DFT results

formula  space group  system  theory  remark  result
Sc₂Ge₂S₅  P3̄m1, no. 164  sheet, 1 layer thick  vdW-DF-cx  -  cleavage energy 0.36 J/m²
GeSiO₄  C222₁, no. 20  neutral germanium on the silicon site, supercell of 24 atoms  DFT-PBE  -  mean radial displacement of the defect's first coordination shell (positive outward) 0.127 Å; max. displacement of host atoms 0.146 Å
GeSiN2O  Cm  under -2.25% of biaxial strain in the (100) plane (on the ordered crystal's own axes)  HSE06@PBE  -  computed largest gap near E_F 5.504 eV; computed HOMO-LUMO gap 5.504 eV
(111) vacancy-ordered double perovskite Cs₂HfCl₆ surface  -  11.9 Å thick film  DFT-PBE  -  ionization potential 6.83 eV
TiAl₂  -  (010) film, roughly 12 Å in thickness, outermost Al sites occupied by Ir  DFT-PBE  -  density of states N(E) averaged over approximately E_F ± 0.2 eV 0.749 states/eV per atom
CoCu₃  Pm3̄m, no. 221  -  DFT-PBEsol  -  atomic volume 11.2 Å³ per atom
YCo₂Ge₂  I4/mmm, no. 139  neutral cobalt on the germanium site, supercell of 25 atoms  DFT-PBEsol  doubtful: the average over energy may be far from the value at the Fermi level itself, and can even change the other way  density of states N(E) averaged over approximately E_F ± 0.4 eV 0.787 states/eV per atom
Sn₃Se₂Te  P3̄m1, no. 164  tellurium-site chlorine, substituted fraction x = 1/4  DFT-PBEsol  -  length of lattice vector a 4.265 Å; average distance from the dopant site to its 6 nearest neighbors 3.113 Å; relative change in volume per atom 0.036 %
(112̄0) CuPt-ordered GaAlAs₂ surface  -  10.0 Å thick film  DFT-PBEsol  -  ionization potential 5.14 eV
BiInAsSb  R3m  (11-20) surface, 8.2 Å film  DFT-PBE  -  density of states N(E) averaged over approximately E_F ± 0.2 eV 0.309 states/eV per atom
(001) marcasite FeS₂ surface  -  6.8 Å thick film  DFT-HSE06  doubtful: the k-mesh, or the interpolation on it, may be too coarse  computed band gap 1.60 eV
TaWMoAsP₂  Cm, no. 8  -  SevenNet-l3i5 (machine-learned potential)  -  atomic volume 15.7 Å³ per atom
VSb2  I4/mcm  (101) surface, 10.5 Å film  PET-OMat-S (machine-learned potential)  -  specific surface energy 0.66 J/m²
(112̄0) In₂GaAl₂As₅ surface  R3m, no. 160  8.3 Å thick film  DFT-r2SCAN  -  specific surface energy 0.64 J/m²
AlGaSb₂  P3m1, no. 156  -  PET-OMAD-S (machine-learned potential)  -  elastic stiffness c44 22.65 GPa; isotropic Poisson ratio (VRH) 0.271; longitudinal sound speed in the polycrystalline material 4.136 km s⁻¹; polycrystalline transverse sound velocity 2.319 km s⁻¹; Debye temperature from elastic constants 250.7 K
Ga4TeSe3  P3m1  neutral Se vacancy (site 3 of 3), 32-atom cell  rVV10  -  mean radial displacement of the defect's first coordination shell (positive outward) 0.113 Å; max. displacement of host atoms 0.584 Å